Computed values

## bare Ru(0001) against SiOCH (modelled by methylated amorphous SiO₂ with 2.8 Si-CH₃ and 1.4 OH per nm²), initial uptake of bis(ethylcyclopentadienyl)ruthenium after the inhibitor diethyl sulfide (100 Pa; a layer with a one-molecule gap in each cell wherever it stays), precursor partial pressure 10 Pa
transition-state theory on optB88-vdW//r²SCAN+rVV10 (no better than guessing on published processes) results
remark: r2SCAN+rVV10 missed its lab check on sticking probabilities; first steps on ideal surfaces, not a film's selectivity; one patch of a glass that a learned potential made; the slab may have a lower form; this approach missed its lab check on selectivity; uptake on Ru(0001) is rough; uptake on SiOCH may be too high
log10 of the uptake rate on Ru(0001) over that on SiOCH (250 °C): 13.4
log10 of the uptake rate on Ru(0001) over that on SiOCH (350 °C): 10.4